Simulation summary

When alpha-quartz-type gallium arsenate in P3121, #152 (temp. 300 K) is calculated with r²SCAN, the phononic part of the thermal conductivity for heat flow along the crystallographic a axis is 3.2 W/m-K, the lattice thermal conductivity κl in the b direction is 3.2 W/m-K and the c-axis phonon thermal conductivity kph is 5.7 W/m-K.

We ran HSE06 with spin–orbit coupling on electrons in SrCa3Ge2 in Pmc21 and found that its Seebeck coefficient α for a doping density of 1e+18/cm³ at 600 K is -462 uV/K, its Seebeck coefficient α for a doping density of 1e+19/cm³ at 600 K is -271 uV/K, its Seebeck coefficient α for a doping density of 1e+20/cm³ at 600 K is -134 uV/K and its Seebeck coefficient α for a doping density of 1e+21/cm³ at 600 K is -77 uV/K.

We ran r2SCAN and r2SCAN+rVV10 on Se2Te in C2, #5 (remark: signs depend on the cell's orientation) and found that its electrooptic constant r52 is 1.52 pm/V and its electrooptic constant r41 is 0.49 pm/V.

We ran PBEsol with spin–orbit coupling on AuInPdPt in Pmmm, #47 and found that its plasma frequency ωp is 3.5 eV, its rms electron speed at EF is 0.68 ×10⁶ m/s, its logarithmic average phonon frequency ω_log is 11 meV, its root-mean-square phonon energy ħω_2 weighted by electron–phonon coupling is 13 meV, its product λ⟨ω²⟩ of electron-phonon coupling strength and mean-square phonon energy is 19 meV² and its phonon energy at which the cumulative electron-phonon coupling λ(ω) reaches half its total is 11 meV.

When C3KN3O4 in C2/m, #12 is calculated with r2SCAN with spin–orbit coupling (remark: The undoped crystal's own electrons and holes change the coefficient by 10 μV/K or more up to 10¹⁸ per cm³ at 900 K, and the second set's often at heavier doping and lower temperature too. Those values hang on the gap, and on giving electrons and holes the same relaxation time. r2SCAN usually makes a gap too narrow. HSE06 gives these bands a gap of 1.61 eV), the undoped thermopower at 600 K with ∇T along the direction of best electrical conduction is -183 uV/K, the undoped thermopower at 900 K with ∇T along the direction of best electrical conduction is -126 uV/K, the S (undoped, second-best conducting axis, 600 K) is 683 uV/K, the S (undoped, second-best conducting axis, 900 K) is 540 uV/K, the undoped Seebeck coefficient along the third-best conducting direction at 600 K is 115 uV/K and the undoped Seebeck coefficient along the third-best conducting direction at 900 K is 64 uV/K.

When Ni2P4Sr in Fddd, #70 is calculated with r²SCAN, the mean atomic volume is 16.7 Å³ per atom.

When chalcopyrite cadmium silicon arsenide in I-42d, #122 is calculated with r²SCAN (remark: signs depend on the cell's orientation), the SHG coefficient d14 is 130 pm/V.

We ran r²SCAN on Al10Ge2O19 in Cmc21, #36 and found that its max. thickness-shear k² is 0.4 %, its highest transverse thin-film piezoelectric coefficient e31,f is 0.25 C m⁻² and its (e31,f²/ε)_max is 0.99 GPa.

When Li6O4Zn in P42/nmc, #137 is calculated with r²SCAN, the rms vibrational amplitude of lithium in the c direction at 298 K is 0.097 Å, the square root of the mean-square displacement (MSD) of Li along an axis normal to c at 298 K is 0.101 Å, the rms vibrational amplitude of zinc in the c direction at 298 K is 0.085 Å, the square root of the mean-square displacement (MSD) of Zn along an axis normal to c at 298 K is 0.071 Å, the rms vibrational amplitude of oxygen in the c direction at 298 K is 0.076 Å and the square root of the mean-square displacement (MSD) of O along an axis normal to c at 298 K is 0.078 Å.

When Hf2SSe3 in P-3m1, #164 is calculated with HSE06, the ion-clamped dielectric constant is 8.23, the RI is 2.87, the birefringence is 0.806, the electronic zero-frequency reflectivity R(0) is 0.233 and the αel is 24.9 Å³ per formula unit.

When discandium carbide in P-3m1, #164 (temp. 300 K) is calculated with r²SCAN (remark: metallic, and in good metals electrons carry most of the heat; the lattice part leaves out scattering by electrons, so may be too high), the phononic part of the thermal conductivity for heat flow along the crystallographic a axis is 36 W/m-K, the lattice thermal conductivity κl in the b direction is 36 W/m-K and the c-axis phonon thermal conductivity kph is 12 W/m-K.

We ran r2SCAN+U on FeMgO4Si in Pnma, #62 (temp. 300 K) and found that its 100 × F_cubic/F_harmonic at classical thermal displacements is 14, its Γ_4ph as a percentage of Γ_total for heat-carrying phonons is 8 and its off-diagonal contribution to lattice thermal conductivity in percent is 7.